Within DD-r2SCAN, Ag on Hf's site in monoclinic HfO2 (P21/c) (in its lowest form at each charge) (remark: not checked against measurements) is found to have a ΔV_rel (q = -1, EF = EV) of 3.0 Å3, a V_rel (q = -1, EF = CBM) of 1.7 Å3, a formation energy shift per percent of tensile biaxial (001) strain, q = -1, at EF = EV of -134 meV/% and a slope of defect formation energy vs. tensile strain, uniaxial stress along [100], charge -1, Fermi level at the valence band edge of -23 meV/%.